- La3ScGe3 (P-6m2, No. 187), (11-20) surface plane, film thickness 4.7 Å: vdW-DF2 (remark: doubtful: it includes the strain energy of another functional's geometry) surface energy 0.93 J/m²
- GeSn2S3Se3 (Cm, No. 8), 2D slab, 1 ML: PBE0@PBE (remark: doubtful) electron affinity 4.77 eV
- mohite (Cu2SnS3), (0 1 0) surface plane, film thickness 5.8 Å: r²SCAN electron affinity 4.84 eV
- LiZn3 (P63/mmc, No. 194), (0001) surface plane, film thickness 8.6 Å: PBEsol+D3(BJ) work function 4.20 eV